Computed values

- amorphous phase of InGaZnO₄ (270 K/ps quench), Zn atom (bonded to 4 O; 2.57 Å from the defect) at interstitial H (charge -1; as H on metal; nearest metals Zn at 1.7 Å, In at 1.9 Å, Zn at 2.6 Å, Ga at 2.8 Å and Ga at 3.0 Å): r2SCAN (remark: not checked against measurements; a learned potential made the glass; usually not the lowest form at this charge; without the cell's charged background, about 0.2 eV higher per unit of positive charge; with the core hole its sign may differ) initial-state Zn 1s core-level binding energy shift relative to the Zn average in the defect-free film -0.23 eV, initial-state ΔBE(Zn 1s) vs. the same atom without the defect -0.16 eV
- a-GaZnO (Ga:Zn = 1:2), Zn atom (bonded to 4 O; 2.44 Å from the defect) at interstitial H (charge -1; as a hydroxyl; nearest metals Ga at 2.3 Å, Zn at 2.3 Å, Zn at 2.4 Å, Zn at 2.6 Å and Zn at 2.7 Å): r2SCAN (remark: not checked against measurements; a learned potential made the glass; metals trap two of the electrons, and in HSE06 such forms are almost never as stable as charge +1; includes a lasting rearrangement of the glass; without the cell's charged background, about 0.2 eV higher per unit of positive charge; with the core hole its sign may differ) initial-state Zn 1s core-level binding energy shift relative to the Zn average in the defect-free film -0.22 eV, initial-state ΔBE(Zn 1s) vs. the same atom without the defect -0.45 eV
- a-InGaZnO (In:Ga:Zn = 1:3:6), Zn atom (bonded to 3 O; 2.79 Å from the defect) at interstitial H (charge +1; as a hydroxyl; nearest metals Ga at 2.4 Å, Zn at 2.6 Å, Zn at 2.7 Å, Zn at 2.8 Å and Ga at 3.2 Å): r2SCAN (remark: not checked against measurements; a learned potential made the glass; without the cell's charged background, about 0.2 eV higher per unit of positive charge; with the core hole its sign may differ) initial-state Zn 1s core-level binding energy shift relative to the Zn average in the defect-free film 0.69 eV, initial-state ΔBE(Zn 1s) vs. the same atom without the defect 0.41 eV
- a-InGaZnO (In:Ga:Zn = 5:1:6), Zn atom (bonded to 4 O; 3.59 Å from the defect) at interstitial H (charge -1; as H on metal; nearest metals Zn at 1.7 Å, Zn at 1.8 Å, Zn at 2.7 Å, Zn at 3.1 Å and Zn at 3.2 Å): r2SCAN (remark: not checked against measurements; a learned potential made the glass; usually not the lowest form at this charge; without the cell's charged background, about 0.2 eV higher per unit of positive charge; with the core hole its sign may differ) initial-state Zn 1s core-level binding energy shift relative to the Zn average in the defect-free film 0.08 eV, initial-state ΔBE(Zn 1s) vs. the same atom without the defect 0.00 eV